Simulation summary

gaseous GeBr3, name: tribromogermyl radical by r²SCAN-D4//ωB97X-D3(BJ) (remark: not checked against measurements) => first vertical ionization energy 9.06 eV, adiabatic ionization energy 8.20 eV, EA (vertical) 2.89 eV, EA_adiab 3.71 eV, vertical electron detachment energy of the anion 4.17 eV
coincidence interface of Mo(110) with two sheets of graphene, graphene strained by -0.1% and -2.6% to fit a 16:22 surface-cell match at 6.2° rotation by r²SCAN+rVV10 (remark: an idealized interface; a lower structure may exist; its dispersion energy is unsure) => nearest-neighbor Mo-C distance across the interface 2.25 Å